Computed values

Sn₂Pb₃Si₃ in Cmm2, #35, (001) plane strained biaxially by +1%, remaining dimensions unchanged | DFT (r2SCAN) (remark: without LO-TO splitting) | top zone-centre optical mode: 355 cm⁻¹
CaP₂ in P2₁/m, #11 | DFT (PBEsol) | average P-site bond length (2 nearest neighbors): 2.269 Å
In2Al3PAs4 in I-4m2, at 6 GPa | hybrid DFT (HSE06) | calculated minimum vertical band gap: 1.927 eV
ScTiIr in P6̄2m, #189 | hybrid DFT (HSE06) | lowest zone-centre optic mode frequency (negative when imaginary): -33.02 cm⁻¹